BEEF-vdW on rescaled rev-vdW-DF2 geometries gives Si-terminated PtSi(011) with one Pt atom 1.0 Å below the surface replaced by S (off-site relaxation of S, indices for a cell with b < a < c) (remark: the same calculation in rev-vdW-DF2 missed its lab check on pure metals) a substitution energy (S taken from gaseous H2S minus H2, Pt returned to solid Pt) of 0.36 eV and a segregation energy (from the like site 4.0 Å deep, negative if this site is favored) of -2.60 eV.

r2SCAN+rVV10 on rescaled rev-vdW-DF2 geometries gives P in place of one Cu atom 5.4 Å below the Cu(100) surface (remark: the same calculation in rev-vdW-DF2 missed its lab check on pure metals) a substitution energy (P taken from gaseous PH3 minus 3/2 H2, Cu returned to solid Cu) of -0.11 eV.

r2SCAN+rVV10 on rescaled rev-vdW-DF2 geometries predicts that substitutional Ni at the Mo site 5.0 Å below the Si-terminated (112) surface of tetragonal MoSi2 (remark: the same calculation in rev-vdW-DF2 missed its lab check on pure metals) has a substitution energy (Ni taken from ferromagnetic solid Ni, Mo returned to solid Mo) of 2.15 eV.

RPBE on rescaled rev-vdW-DF2 geometries gives Ru_Ti in TiSi2(111) (C54 phase, Si-terminated, site depth 4.7 Å) (a < b < c setting) (remark: the same calculation in rev-vdW-DF2 missed its lab check on pure metals; the clean surface is partly reconstructed) a substitution energy (Ru taken from solid Ru, Ti returned to solid Ti) of 0.60 eV.

BEEF-vdW on rescaled rev-vdW-DF2 geometries gives W-doped Rh(100) (one substitutional dopant, site 3.7 Å below the surface) (remark: the same calculation in rev-vdW-DF2 missed its lab check on pure metals) a substitution energy (W taken from solid W, Rh returned to solid Rh) of -0.82 eV.

r2SCAN+rVV10 on rescaled rev-vdW-DF2 geometries gives In-doped Pt(111) (one substitutional dopant, site 2.3 Å below the surface) (remark: the same calculation in rev-vdW-DF2 missed its lab check on pure metals) a substitution energy (In taken from gaseous InH3 minus 3/2 H2, Pt returned to solid Pt) of -3.99 eV and a segregation energy (from the like site 4.6 Å deep, negative if this site is favored) of -0.28 eV.

RPBE on r2SCAN geometries gives Nb on Ti's site in amorphous TiN (mean over sites) (remark: not checked against measurements; a learned potential made the glass) a substitution energy (against bulk Nb and bulk Ti) of 0.99 eV.

r2SCAN+rVV10 on rescaled rev-vdW-DF2 geometries gives As in place of one Ti atom 4.2 Å below the TiN(100) surface (remark: the same calculation in rev-vdW-DF2 missed its lab check on pure metals) a substitution energy (As taken from gaseous AsH3 minus 3/2 H2, Ti returned to solid Ti) of 6.67 eV.

r2SCAN+rVV10 on rescaled rev-vdW-DF2 geometries gives Hf-doped Nb(110) (one substitutional dopant, site 4.6 Å below the surface) (remark: the same calculation in rev-vdW-DF2 missed its lab check on pure metals) a substitution energy (Hf taken from solid Hf, Nb returned to solid Nb) of 0.25 eV.

r2SCAN+rVV10 on rescaled rev-vdW-DF2 geometries predicts that Ag substituting for one Co atom at a depth of 4.1 Å in Al/Co-terminated CoAl(110) (remark: the same calculation in rev-vdW-DF2 missed its lab check on pure metals; the slab may have a lower magnetic state) has a substitution energy (Ag taken from solid Ag, Co returned to ferromagnetic solid Co) of 2.12 eV.

rev-vdW-DF2 gives Zn in place of one Si atom 4.5 Å below the Si-terminated IrSi(011) surface (axes b < a < c) (remark: this method missed its lab check on pure metals) a substitution energy (Zn taken from solid Zn, Si returned to solid Si) of 1.66 eV.

RPBE on rescaled rev-vdW-DF2 geometries predicts that S-doped Ru(0001) (one substitutional dopant, site 2.1 Å below the surface) (remark: the same calculation in rev-vdW-DF2 missed its lab check on pure metals) has a substitution energy (S taken from gaseous H2S minus H2, Ru returned to solid Ru) of 2.28 eV and a segregation energy (from the like site 4.2 Å deep, negative if this site is favored) of -0.06 eV.